Simulation summary

According to DFT (r2SCAN), ZrAgAuIn (F-43m, #216) has a first-neighbor distance r(Ag–In) of 2.93 Å, a first-neighbor distance r(Au–In) of 2.93 Å and a first-neighbor distance r(Zr–Ag) of 2.93 Å. According to DFT (r2SCAN), Na2UTeO7 (Ama2, #40) has a first-neighbor distance r(U–O) of 1.84 Å, a first-neighbor distance r(Te–O) of 1.90 Å and a first-neighbor distance r(Na–O) of 2.33 Å. According to DFT (r2SCAN), BaSr2Zn9 (R-3m, #166) has a shortest Zn–Zn bond length of 2.67 Å, a first-neighbor distance r(Sr–Zn) of 3.30 Å and a first-neighbor distance r(Ba–Zn) of 3.32 Å. According to DFT (r2SCAN), Zr3BiN (Cmcm, #63) has a first-neighbor distance r(Zr–N) of 2.27 Å and a first-neighbor distance r(Zr–Bi) of 3.00 Å. According to DFT (r2SCAN), Mg3Ir4Ga4 (Immm, #71) has a first-neighbor distance r(Ir–Ga) of 2.46 Å and a first-neighbor distance r(Mg–Ir) of 2.70 Å. According to DFT (r2SCAN), Na3Gd(CO3)3 (Ama2) has a first-neighbor distance r(C–O) of 1.28 Å, a first-neighbor distance r(Na–O) of 2.27 Å and a first-neighbor distance r(Gd–O) of 2.39 Å. At the r2SCAN+rVV10 level, Sn2PTe (R-3m) shows a first-neighbor distance r(Sn–P) of 2.82 Å and a first-neighbor distance r(Sn–Te) of 3.11 Å. At the DFT (r2SCAN) level, Y3Sc4Ir4 (Immm, #71) shows a first-neighbor distance r(Sc–Ir) of 2.63 Å and a first-neighbor distance r(Y–Ir) of 3.01 Å. At the DFT (r2SCAN) level, La2RhCuAs2O2 (P-4m2) shows a first-neighbor distance r(La–O) of 2.39 Å, a first-neighbor distance r(Cu–As) of 2.43 Å and a first-neighbor distance r(Rh–As) of 2.43 Å. According to r2SCAN+rVV10, Ba2SnTe2F2 (P-4m2, #115) has a first-neighbor distance r(Ba–F) of 2.66 Å and a first-neighbor distance r(Sn–Te) of 3.09 Å. At the DFT (r2SCAN) level, K2Pd2NpS4 (C2/m) shows a first-neighbor distance r(Pd–S) of 2.35 Å, a first-neighbor distance r(Np–S) of 2.73 Å and a first-neighbor distance r(K–S) of 3.31 Å. At the DFT (r2SCAN) level, RbTl(HF2)2 (I422, #97) shows a first-neighbor distance r(H–F) of 1.14 Å, a first-neighbor distance r(Rb–F) of 2.89 Å and a first-neighbor distance r(Tl–F) of 2.89 Å. At the DFT (r2SCAN) level, Ba2Au2Al6Si3 (I4mm, #107) shows a first-neighbor distance r(Al–Si) of 2.59 Å, a first-neighbor distance r(Au–Al) of 2.59 Å, a first-neighbor distance r(Ba–Si) of 3.36 Å and a first-neighbor distance r(Ba–Au) of 3.40 Å. At the DFT (r2SCAN) level, Ta4FeAl (P4/mcc, #124) shows a shortest Al–Al bond length of 2.51 Å, a shortest Fe–Fe bond length of 2.51 Å and a first-neighbor distance r(Ta–Fe) of 2.59 Å. According to r2SCAN+rVV10, Pb3O2(SO4) (Cmcm, #63) has a first-neighbor distance r(S–O) of 1.47 Å and a first-neighbor distance r(Pb–O) of 2.24 Å. At the r2SCAN+rVV10 level, V2MoSe2S4 (P3m1, #156) shows a first-neighbor distance r(V–S) of 2.37 Å and a first-neighbor distance r(Mo–Se) of 2.51 Å. At the DFT (r2SCAN) level, Pd5Au7 (C2/m, #12) shows a first-neighbor distance r(Pd–Au) of 2.76 Å, a shortest Au–Au bond length of 2.78 Å and a shortest Pd–Pd bond length of 2.79 Å. At the r2SCAN+U level, Ba2AgPuO6 (C2/m, #12) shows a first-neighbor distance r(Pu–O) of 2.01 Å, a first-neighbor distance r(Ag–O) of 2.36 Å and a first-neighbor distance r(Ba–O) of 2.68 Å. According to DFT (r2SCAN), LiPaO3 (Pnma, #62) has a first-neighbor distance r(Li–O) of 2.00 Å and a first-neighbor distance r(Pa–O) of 2.16 Å. According to DFT (r2SCAN), SrHf2N3 (Immm, #71) has a first-neighbor distance r(Hf–N) of 2.06 Å and a first-neighbor distance r(Sr–N) of 2.84 Å. According to r2SCAN+rVV10, Ca2PaScBi4 (P2/m, #10) has a first-neighbor distance r(Sc–Bi) of 3.04 Å, a first-neighbor distance r(Pa–Bi) of 3.08 Å and a first-neighbor distance r(Ca–Bi) of 3.21 Å. At the DFT (r2SCAN) level, YSc5Mg4 (P4/mmm) shows a first-neighbor distance r(Sc–Mg) of 3.11 Å and a first-neighbor distance r(Y–Sc) of 3.43 Å. According to r2SCAN+U, Rb3SrNi2F9 (P-3m1, #164) has a first-neighbor distance r(Ni–F) of 1.99 Å, a first-neighbor distance r(Sr–F) of 2.35 Å and a first-neighbor distance r(Rb–F) of 2.92 Å. At the r2SCAN+U level, MnV2SbO8 (Cmmm, #65) shows a first-neighbor distance r(V–O) of 1.88 Å, a first-neighbor distance r(Mn–O) of 1.94 Å and a first-neighbor distance r(Sb–O) of 1.95 Å. According to DFT (r2SCAN), Mg8IrAg2 (C2/m, #12) has a first-neighbor distance r(Mg–Ir) of 2.65 Å and a first-neighbor distance r(Mg–Ag) of 2.81 Å. At the DFT (r2SCAN) level, Ca2Ir3AuGa4 (P-4m2, #115) shows a first-neighbor distance r(Ir–Ga) of 2.45 Å, a first-neighbor distance r(Au–Ga) of 2.55 Å and a first-neighbor distance r(Ca–Ir) of 3.16 Å. At the DFT (r2SCAN) level, ordered Mg0.5Zn2.5Ga (Immm, #71) shows a first-neighbor distance r(Zn–Ga) of 2.47 Å and a first-neighbor distance r(Mg–Ga) of 2.93 Å. According to DFT (r2SCAN), MgPdP (P-62m, #189) has a first-neighbor distance r(Pd–P) of 2.48 Å and a first-neighbor distance r(Mg–P) of 2.71 Å. At the DFT (r2SCAN) level, Sc5Pd6Al (Immm, #71) shows a first-neighbor distance r(Pd–Al) of 2.75 Å and a first-neighbor distance r(Sc–Pd) of 2.77 Å. At the DFT (r2SCAN) level, Sc3IrZn (Cmcm, #63) shows a first-neighbor distance r(Sc–Ir) of 2.77 Å and a first-neighbor distance r(Sc–Zn) of 2.80 Å. According to DFT (r2SCAN), TaNb2W (P2/m, #10) has a shortest Nb–Nb bond length of 2.78 Å and a first-neighbor distance r(Ta–W) of 2.79 Å. At the DFT (r2SCAN) level, Ca3Ga3Ge2 (Cmcm) shows a shortest Ga–Ga bond length of 2.37 Å, a first-neighbor distance r(Ga–Ge) of 2.46 Å, a first-neighbor distance r(Ca–Ga) of 3.04 Å and a first-neighbor distance r(Ca–Ge) of 3.09 Å.